When Ga1 In1 O3 (β-Ga2O3 type, C2/m) is measured, the band gap is 3.3 eV (approximate).
Task: estimate the RPBE result for Ga1 In1 O3 (Cm, no. 8).
Answer: calculated widest gap near the Fermi level 1.233 eV and calculated gap between filled and empty levels 1.233 eV